Computed values

* Mo$_{2}$AsS$_{2}$ (P2$_{1}$/m, no. 11), (010) slab, 7.9 Å film: PBEsol surface energy 1.5 J/m²
* silver tin selenide (Ag$_{2}$SnSe$_{3}$) (Cmc2$_{1}$, no. 36), (010) slab, 7.3 Å film: LDA (remark: doubtful: it includes the strain energy of another functional's geometry) surface energy 0.2 J/m²
* Rb$_{2}$Sb$_{2}$Al$_{2}$O$_{7}$ (P$\bar{3}$m1, no. 164), (10$\bar{1}$1) slab, 12.7 Å film: r2SCAN surface energy 0.9 J/m²
* intermetallic Co$_{4}$CuGa$_{5}$ (P4/mmm, no. 123), (110) slab, 6.0 Å film: PBEsol surface energy 1.6 J/m²
* monoclinic wolframite-type copper tungstate (P2/c, no. 13), (010) slab, 5.5 Å film: PBEsol+SOC (remark: not the ground state; doubtful: it includes the strain energy of another functional's geometry) surface energy 0.3 J/m²
* barium copper hafnium sulfide (Ba$_{2}$Cu$_{2}$HfS$_{5}$) (C2/m, no. 12), (010) slab, 7.8 Å film: r²SCAN+rVV10 surface energy 0.7 J/m²
* magnesium zinc fluoride (MgZn$_{2}$F$_{6}$) (P$\bar{3}$1m, no. 162), (10$\bar{1}$0) slab, 17.7 Å film: r2SCAN surface energy 0.9 J/m²
* chalcopyrite ZnSiSb$_{2}$, (110) slab, 8.5 Å film: optB88-vdW (remark: doubtful: it includes the strain energy of another functional's geometry) surface energy 0.6 J/m²
* Ta2MoO6 (P42/mnm), (001) surface, 4.3 Å film: SCAN+rVV10 (remark: doubtful: it includes the strain energy of another functional's geometry) surface energy 2.4 J/m²
* niobium nitride (NbN) (I4$_{1}$md, no. 109), (110) slab, 6.1 Å film: PBEsol surface energy 3.1 J/m²
* Sc$_{3}$Se$_{2}$S (Immm, no. 71), (100) slab, 9.4 Å film: r2SCAN surface energy 1.0 J/m²
* intermetallic MgPtIn (I4mm, no. 107), (100) slab, 8.7 Å film: PBEsol surface energy 1.3 J/m²